Computed values

Crystal; Space group; System; Theory; Remark; Formation enthalpy [eV]
Cd2Hg2Se3Te; P3m1; neutral mercury antisite on the cadmium site (next to 1 Se and 3 Te), 32-atom cell, from the pure elements; DFT (LDA); doubtful: it includes the strain energy of another functional's geometry; 0.4
Sc2PdCu; P4/mmm; neutral Sc vacancy, 32-atom cell, from the pure elements; DFT-PBEsol; -; 2.4
CaMg2Cu2; C2/m; neutral magnesium antisite on the copper site, 45-atom cell, from the pure elements; vdW-DF3-opt2; doubtful: it includes the strain energy of another functional's geometry; 0.7
HfTi2SiO8; Cmm2; neutral Ti-on-Hf antisite, 48-atom cell, from the pure elements; MACE-MPA-0 (machine-learned potential); -; 1.2